Computed values

Au5InSi (P4/mmm); r2SCAN; R(450 nm) 60 %; R(550 nm) 71 %; R(633 nm) 75 %; R(650 nm) 76 %
Zn₆PdHf₂ (P3̄m1); r2SCAN; R(450 nm) 50 %; R(550 nm) 55 %; R(633 nm) 60 %; R(650 nm) 61 %
SnInCa₄P₂ (Amm2); r2SCAN+rVV10; R(450 nm) 46 %; R(550 nm) 42 %; R(633 nm) 39 %; R(650 nm) 40 %
Sn₃Cu₂Y₂ (Cmcm); r2SCAN; R(450 nm) 53 %; R(550 nm) 53 %; R(633 nm) 54 %; R(650 nm) 54 %
In₅Zn₂La₅ (C2/m); r2SCAN; R(450 nm) 57 %; R(550 nm) 59 %; R(633 nm) 59 %; R(650 nm) 59 %
Pt₂Rh₅W (I4/mmm); r2SCAN; R(450 nm) 69 %; R(550 nm) 72 %; R(633 nm) 73 %; R(650 nm) 73 %
CuMg₂Sr (Cmcm); r2SCAN; R(450 nm) 73 %; R(550 nm) 64 %; R(633 nm) 54 %; R(650 nm) 54 %
Al₈Pd₆Mg (R3̄); r2SCAN; R(450 nm) 40 %; R(550 nm) 52 %; R(633 nm) 50 %; R(650 nm) 50 %
Ag9GaAl2 (P4/mmm); r2SCAN; R(450 nm) 70 %; R(550 nm) 78 %; R(633 nm) 83 %; R(650 nm) 83 %
Hf5Rh4Pd (P4/mmm); r2SCAN; R(450 nm) 27 %; R(550 nm) 43 %; R(633 nm) 65 %; R(650 nm) 66 %
Sn₂ZrSc₃N₂ (P3m1); r2SCAN; R(450 nm) 50 %; R(550 nm) 53 %; R(633 nm) 50 %; R(650 nm) 49 %
PtBi3Te (P21/m); r2SCAN+rVV10; R(450 nm) 63 %; R(550 nm) 59 %; R(633 nm) 62 %; R(650 nm) 62 %
Sc2NiAl3 (P63/mmc); r2SCAN; R(450 nm) 49 %; R(550 nm) 55 %; R(633 nm) 55 %; R(650 nm) 54 %
CoCeGe₃ (I4mm); r2SCAN; R(450 nm) 50 %; R(550 nm) 57 %; R(633 nm) 54 %; R(650 nm) 54 %
OsSi (Pm3̄m); r2SCAN; R(450 nm) 41 %; R(550 nm) 35 %; R(633 nm) 27 %; R(650 nm) 26 %
Zn₁₀MgSc (Pmmm); r2SCAN; R(450 nm) 64 %; R(550 nm) 60 %; R(633 nm) 59 %; R(650 nm) 59 %
ZnCuNi (I4mm); r2SCAN; R(450 nm) 55 %; R(550 nm) 58 %; R(633 nm) 62 %; R(650 nm) 63 %
GaPd₉Zr₂ (P4/mmm); r2SCAN; R(450 nm) 62 %; R(550 nm) 62 %; R(633 nm) 61 %; R(650 nm) 60 %
Ga₇IrCa₂ (P4̄m2); r2SCAN; R(450 nm) 61 %; R(550 nm) 60 %; R(633 nm) 61 %; R(650 nm) 59 %
ScMg2In5 (I4/mmm); r2SCAN; R(450 nm) 72 %; R(550 nm) 76 %; R(633 nm) 78 %; R(650 nm) 78 %
W2Rh5Pt5 (C2/m); r2SCAN; R(450 nm) 69 %; R(550 nm) 70 %; R(633 nm) 70 %; R(650 nm) 69 %
AlRu₂La₂ (Cmce); r2SCAN; R(450 nm) 54 %; R(550 nm) 55 %; R(633 nm) 56 %; R(650 nm) 56 %
NbV5Rh2 (P-4m2); r2SCAN; R(450 nm) 61 %; R(550 nm) 68 %; R(633 nm) 70 %; R(650 nm) 70 %
Nb₁₀Si₆C (P3̄1m); r2SCAN; R(450 nm) 50 %; R(550 nm) 53 %; R(633 nm) 58 %; R(650 nm) 57 %